monoclinic Ra$_7$O$_4$I$_6$ (C2/m, monoclinic); r2SCAN+rVV10; ΔH$_f$: -2.33 eV/atom
In2WO6 (Pbcn); DFT (r2SCAN); ΔH$_f$: -2.06 eV/atom
tetragonal TiPO$_4$ (titanium(III) orthophosphate) (I4$_1$/amd, tetragonal); DFT (r2SCAN); ΔH$_f$: -2.75 eV/atom
NpF4 (C2); DFT (r2SCAN); ΔH$_f$: -3.90 eV/atom
KNi4Be2As2 (P4/mmm); DFT-PBEsol; ΔH$_f$: -0.40 eV/atom
hexagonal AuOs$_3$O$_9$ (P6/mmm, hexagonal); DFT (r2SCAN); ΔH$_f$: -0.85 eV/atom
cubic Fe$_5$O$_8$ (F$\bar{4}$3m, cubic); DFT (r2SCAN); ΔH$_f$: -1.46 eV/atom
rhombohedral K$_2$Fe$_2$Sn$_3$O$_{10}$ (R3, rhombohedral); r2SCAN+U; ΔH$_f$: -1.79 eV/atom
orthorhombic PdCrO$_4$ (Cmmm, orthorhombic); DFT (r2SCAN); ΔH$_f$: -1.29 eV/atom
orthorhombic Nd$_2$Te$_3$ (dineodymium tritelluride) (Pnma, orthorhombic); HSEsol; ΔH$_f$: -1.75 eV/atom [lab value: Nd2Te3 (phase not stated): formation enthalpy -190 kcal/mol (298 K)]
rhombohedral CaIn$_2$P$_2$ (R$\bar{3}$m, rhombohedral); DFT-PBE; ΔH$_f$: -0.61 eV/atom
tetragonal KPt$_2$Zn$_2$ (I4/mmm, tetragonal); DFT (r2SCAN); ΔH$_f$: -0.35 eV/atom
tetragonal Li$_5$Mg$_4$SiAs$_3$ (P$\bar{4}$2m, tetragonal); DFT (r2SCAN); ΔH$_f$: -0.67 eV/atom
hexagonal TiV$_2$Cd$_5$B$_4$ (P$\bar{6}$m2, hexagonal); DFT (r2SCAN); ΔH$_f$: -0.45 eV/atom
cubic Cr$_3$GeC (Pm$\bar{3}$m, cubic); DFT (r2SCAN); ΔH$_f$: 0.06 eV/atom
monoclinic LiB$_3$CO$_3$ (C2, monoclinic); DFT (r2SCAN); ΔH$_f$: -1.74 eV/atom